Computed values

the gas-phase dissociative ionization e⁻ + GeMe3(OtBu) → GeMe2(OtBu)⁺ + CH3 + 2 e⁻ was studied in B2GP-PLYP-D3(BJ)//ωB97X-D3(BJ) (remark: not checked against measurements), where its minimum energy thermochemically required for the reaction at 0 K equals 9.38 eV.
Within r2SCAN with a full core hole, the mean spectrum of 32 random O atoms in a-InGaZnO4 (low density, 5.53 g/cc) (no defects present, broadening width 1 eV, energy scale anchored to the peak measured in ZnO) (remark: not checked against measurements; a learned potential made the glass) is found to have a σ_abs at the only O K-edge peak of 0.91 Mb.
Br-doped ZnO (P63mc, 2.78% of O sites substituted, 1.2×10²¹ cm⁻³) (non-SOC calculation, ordered array of neutral impurities, host at its undoped r2SCAN lattice constants) was studied in HSE06 on r2SCAN geometries (remark: not checked against measurements), where its height of the Fermi level above the conduction band bottom for rigid-band doping of the pure crystal to the same free-electron density equals 1.175 eV and its rigid-band density of states at the Fermi level of the undoped host at the same electron concentration equals 1.9e+21 per eV per cm³.
Within r²SCAN, an O atom (bonded to 3 In and 1 Zn; 3.68 Å from the defect) at interstitial H (charge -1; as H on metal; nearest metals Ga at 1.7 Å, Zn at 1.7 Å, In at 3.0 Å, Ga at 3.0 Å and In at 3.2 Å) in amorphous multicomponent oxide with In, Ga and Zn cations in a mole ratio of 2:2:1 (remark: such values missed their lab check; a learned potential made the glass; usually not the lowest form at this charge; includes a lasting rearrangement of the glass) is found to have an oxygen-17 quadrupolar coupling C_Q of -2.01 MHz and a η (EFG) of 0.86.
Within transition-state theory on optB88-vdW//r2SCAN+rVV10, the reaction O-H* + MoOCl4 → O-MoOCl3* + HCl at a full inhibitor layer of acetylacetone (enol) (bound by Hacac + OH* → C5H7O2* + H2O; 3.6 per nm²) on a-Al2O3 slab with 7.2 surface OH per nm² (supercell area 1.11 nm², p_gas = 10 Pa) (remark: not checked against measurements; from a constrained structure, not a true saddle; one patch of a glass that a learned potential made; the slab has a lower form; with estimated vibrations) is found to have a log10 of the fraction of impinging molecules that react at 400 °C of -12.2.
Within RPBE + a Boltzmann size-effect model, Heusler Cu2ZrAl (monocrystalline, zero surface specularity, mean over crystallographic orientations) (remark: not checked against measurements; its bulk resistivity comes from a calculation that missed its lab check) is found to have a square-wire resistivity at 295 K and 5 nm linewidth of 42.6 uOhm cm, a square-wire resistivity at 295 K and 10 nm linewidth of 29.6 uOhm cm, a square-wire resistivity at 295 K and 20 nm linewidth of 23.3 uOhm cm and a square-wire resistivity at 295 K and 50 nm linewidth of 19.7 uOhm cm.
Within HSE06, N_O-Li_i in monoclinic HfO2 (space group #14) (lowest-energy structure taken separately for each charge) (remark: the pair may not be bound; not checked against measurements) is found to have a relaxation volume of the defect with charge +2, electron chemical potential at the VBM of 6.0 Å^3, a relaxation volume for q = +2, E_F at the CBM of 6.1 Å^3, a formation energy shift per percent of tensile biaxial (001) strain, q = +2, at E_F = E_V of -50 meV/% and a formation energy change per unit tensile strain under [100] uniaxial stress, q = +2, E_F at the valence band maximum of 10 meV/%.
Within rev-vdW-DF2, BH2 adsorbed on the Mo(110) surface precovered with 2.9 × 10^14 (CH3)3CN/cm² (simulation cell of 1.75 nm² in the surface plane) is found to have a shortest B–Mo bond length between adsorbate and surface of 2.15 angstrom, a shortest H–Mo bond length between adsorbate and surface of 2.09 angstrom and a longest B-H bond length in the adsorbate of 1.25 angstrom.